LiAuPbN2 (P-4m2) by HSE06 => calculated E_g 0.00 eV
Al2S3 (Cc, no. 9) by vdW-DF-cx => calculated E_g 2.80 eV [expt.: Al2S3 (α, P61): band gap 4.1 eV (300 K)]